antifluorite Na$_{2}$Se by RPBE → formation energy -1.04 eV/atom; vs experiment: formation enthalpy -337.7 kJ/mol (298.15 K)
CuSiO3·H2O (space group R-3) by revPBE+D3 → formation energy -1.43 eV/atom; vs experiment: formation enthalpy -324.8 kcal/mol for CuSiO3(H2O), or -1.761 eV/atom (dioptase)
monoclinic B$_{2}$S$_{3}$ by rev-vdW-DF2 → formation energy -0.43 eV/atom; vs experiment: formation enthalpy -252.3 kJ/mol (monoclinic, 298 K)
monoclinic LaPO$_{4}$ (space group P2$_{1}$/c, No. 14) by revPBE → formation energy -2.85 eV/atom; vs experiment: formation enthalpy -1912.5 kJ/mol (monoclinic, 298 K)